First-principles data

Crystal, Space group, Method, Result
Ni5Pd2Pt5, C2/m, r²SCAN, average atomic basin volume of nickel from Bader analysis 10.2 Å3; average atomic basin volume of palladium from Bader analysis 14.4 Å3; average atomic basin volume of platinum from Bader analysis 16.4 Å3
BiAlS2, P2/c, r²SCAN, shear modulus of elasticity 26.2 GPa; E-modulus 70.6 GPa; negative ratio of transverse to axial strain 0.35; theoretical density 5.65 g/cm³; incompressibility K 75.6 GPa; universal elastic anisotropy index 9.0
Pa2N2Po, I4/mmm, r²SCAN, average atomic basin volume of protactinium from Bader analysis 20.0 Å3; average atomic basin volume of nitrogen from Bader analysis 12.8 Å3; average atomic basin volume of polonium from Bader analysis 36.6 Å3
SrHAt, P4/nmm, r2SCAN+rVV10 shifted to the HSE06 gap, energy at which direct absorption first reaches 1 per micrometre 3.95 eV; theoretical excess of the optical onset over the energy gap 0.31 eV; energy at which direct absorption first reaches 10 per micrometre 4.47 eV; 589 nm absorption coefficient due to k-conserving transitions 0.00 per μm; ideal solar cell efficiency for a 0.5 μm thick absorber with direct absorption only 0.1 %
La2Cu3In, Fmmm, r²SCAN, shortest Cu–Cu distance 2.48 angstrom; NN Cu–In separation 2.63 angstrom; NN La–Cu separation 3.12 angstrom; NN La–In separation 3.30 angstrom
Dy2Pt9Ge3, C2/c, r²SCAN, D(EF) with spin-orbit interaction 0.35 per eV per atom
Sr6ScAl(BO3)6, R-3, r²SCAN, electron effective mass for density of states calculations 25 m₀; effective density of states in the conduction band at 300 K 3.2e+21 per cm³; energy separation between the two lowest conduction bands 0.00 eV; hole effective mass 17 m₀; density-of-states mass md* for holes 20 m₀; valence band effective density of states Nv at 300 K 2.2e+21 per cm³
C11H8IN3O2, P-1, HSE, theoretical Eg^dir 3.47 eV; theoretical Eg^SOC 3.40 eV; theoretical min. direct gap (incl. SOC) 3.42 eV